First-principles data

| Compound | System | Functional | Remark | Change in the electron barrier on polarization switching (pointing away from the electrode minus toward it) [eV] |
|---|---|---|---|---|
| a shorted capacitor of polar (Pca21) Hf0.5Zr0.5O2 (001) between Mo(110) electrodes | 8 cation planes thick, ordered alloy, bcc Mo strained to fit the film, abrupt single-domain model, polarization counted from cubic fluorite, with Ta in place of the metal of the electrode's first plane at its top interface, at the bottom electrode | TASK on r2SCAN+rVV10 geometries | the same calculation in r2SCAN+rVV10 missed its lab check; includes any change in the interface's bonding | 0.07 |